Computed values

orthorhombic Li2CdSnTe2Se2 (space group Fmm2, No. 42)
functional: DFT-HSE06
average bond length from Se to its 4 closest atoms: 2.594 Å

Mg2CdZnSe2S2 (space group Cm)
functional: DFT-r2SCAN
average bond length from Se to its 4 closest atoms: 2.555 Å
average bond length from S to its 4 closest atoms: 2.463 Å

triclinic ordered Hg0.5Zn0.5Se0.875S0.125 (space group P1, No. 1)
functional: DFT-r2SCAN
average bond length from Se to its 4 closest atoms: 2.564 Å

triclinic Ag2ZnSiS2TeSe (space group P1, No. 1)
functional: DFT-HSE06
average bond length from Se to its 4 closest atoms: 2.542 Å

monoclinic ordered Cu2GeSe0.5S0.5Te2 (space group Cm, No. 8)
functional: DFT-r2SCAN
average bond length from Se to its 4 closest atoms: 2.466 Å
average bond length from S to its 4 closest atoms: 2.352 Å

triclinic AuCuInGaTe2Se2 (space group P1, No. 1)
functional: DFT-PBEsol
average bond length from Se to its 4 closest atoms: 2.520 Å

PbCd4TeSe4 (space group Cm)
functional: DFT-r2SCAN
average bond length from Se to its 4 closest atoms: 2.739 Å

triclinic ordered AuAlSe0.5S1.5 (space group P1, No. 1)
functional: DFT-r2SCAN
average bond length from Se to its 4 closest atoms: 2.504 Å

Mg2Cd4Se3STe2 (space group P1)
functional: DFT-PBEsol
average bond length from Se to its 4 closest atoms: 2.625 Å

monoclinic ordered CrTe1.5Se0.5 (space group P2_1, No. 4)
functional: DFT-r2SCAN
average bond length from Se to its 4 closest atoms: 2.735 Å
average bond length from Te to its 4 closest atoms: 2.817 Å

Cu2SnSTeSe (space group P21)
functional: DFT-r2SCAN
average bond length from Se to its 4 closest atoms: 2.463 Å
average bond length from Te to its 4 closest atoms: 2.621 Å

monoclinic ordered TlCu3Se0.5S1.5 (space group Cm, No. 8)
functional: DFT-r2SCAN
average bond length from Se to its 4 closest atoms: 2.466 Å
average bond length from S to its 4 closest atoms: 2.301 Å